First-principles data

When a full inhibitor layer of acetic acid (bound by AcOH + OH* → C2H3O2* + H2O) on amorphous HfO2 film surface with an areal OH density of 6.7/nm² (1.19 nm² supercell, coverage of 6.7 molecules/nm²) is calculated with r²SCAN+rVV10 (remark: one patch of a glass that a learned potential made), the ⟨d(C–Hf)⟩ for bonds to the surface is 2.74 Å, the ⟨d(O–Hf)⟩ for bonds to the surface is 2.26 Å, the mean Bader charge summed over the atoms of a molecule's largest adsorbed fragment is -0.74 e and the shift in the slab cell's dipole moment on inhibitor coverage, relative to the uninhibited surface (positive end towards vacuum counted as positive) is 0.26 e Å.